We ran PW91 on trigonal In₆As₅Sb in P3m1 (ε_biax = -4.5% in the (112̄0) plane) and found that its theoretical band gap is 0.0 eV.

We ran MACE-MPA-0 (machine-learned potential) on cubic CaCu₃Os₄O₁₂ in Im3̄ and found that its cell volume per atom is 11 Å3/atom.